DFT results

Formula  Case  Functional  Remark  Log10 of an upper bound on the rate constant in s⁻¹ (300 °C, in 100 Pa of N2)
gas-phase reaction AlH2(iPr-amd) → AlH(iPr-amd) + H  iPr-amd: N,N'-diisopropylacetamidinate  a collision-limit estimate on ωB97M(2)//PBE0-D3(BJ) with Lindemann falloff  not checked against measurements  -16.9
gas-phase reaction Sc(acac)3 → Sc(acac)2 + acac  acac: acetylacetonate  a collision-limit estimate on PBE0-D3(BJ) with Lindemann falloff  not checked against measurements  -19.1
gas-phase reaction CHCNH2 → CHCNH + H  -  a collision-limit estimate on PBE0-D3(BJ) with Lindemann falloff  not checked against measurements  -15.9
the gas-phase reaction Al(N(CH3)2)Cl2 → Al(CH3NCH2)Cl2 + H  -  a collision-limit estimate on CCSD(T)//PBE0-D3(BJ) with Lindemann falloff  not checked against measurements  -17.2
the gas-phase reaction Al(CH3CH(CH3)O)(N(CH3)2)2 → Al(CH3CH(CH3)O)(N(CH3)2) + N(CH3)2  -  a collision-limit estimate on ωB97M(2)//PBE0-D3(BJ) with Lindemann falloff  not checked against measurements  -14.8
gas-phase reaction CH3NCHC(CH2)OH → CH2C(OH)CHN + CH3  -  a collision-limit estimate on ωB97M(2)//PBE0-D3(BJ) with Lindemann falloff  not checked against measurements  -12.0
gas-phase reaction CoF2 → CoF + F  -  a collision-limit estimate on PBE0-D3(BJ) with Lindemann falloff  not checked against measurements  -35.9
gas-phase reaction (CH3)3CNH2 → CH3C(CH3)CH3 + NH2  -  a collision-limit estimate on CCSD(T)//PBE0-D3(BJ) with Lindemann falloff  not checked against measurements  -12.9
gas-phase reaction Rh(acac)(cod) → Rh(cod) + acac  acac: acetylacetonate, cod: 1,5-cyclooctadiene  a collision-limit estimate on ωB97M(2)//PBE0-D3(BJ) with Lindemann falloff  not checked against measurements  -19.0
gas-phase reaction CH2CHCCH → CH2CCCH + H  -  a collision-limit estimate on r²SCAN-D4//PBE0-D3(BJ) with Lindemann falloff  not checked against measurements  -17.4
gas-phase reaction Al(C2H5)Cl2 → Al(CH2)Cl2 + CH3  -  a collision-limit estimate on r²SCAN-D4//PBE0-D3(BJ) with Lindemann falloff  not checked against measurements  -10.2
gas-phase reaction SiH3OC(CF3)(CHC(CF3)(O)) → SiH3OC(CF3)(CHCO) + CF3  -  a collision-limit estimate on r²SCAN-D4//PBE0-D3(BJ) with Lindemann falloff  not checked against measurements  -7.4
gas-phase reaction Al(N(CH3)2)2(dmap) → Al(N(CH3)2)2 + dmap  dmap: 1-dimethylamino-2-propoxide  a collision-limit estimate on ωB97M-V//PBE0-D3(BJ) with Lindemann falloff  not checked against measurements  -31.3
the gas-phase reaction AlH2Cp → AlH2 + Cp  -  a collision-limit estimate on PBE0-D3(BJ) with Lindemann falloff  not checked against measurements  -11.4
gas-phase reaction RhH(PF3)4 → Rh(PF3)4 + H  -  a collision-limit estimate on PBE0-D3(BJ) with Lindemann falloff  not checked against measurements  -10.1
gas-phase reaction Al(iPr-amd)I2 → Al(CH3CH(CH3)NC(CH3)NCHCH3)I2 + CH3  iPr-amd: N,N'-diisopropylacetamidinate  a collision-limit estimate on CCSD(T)//PBE0-D3(BJ) with Lindemann falloff  not checked against measurements  -10.2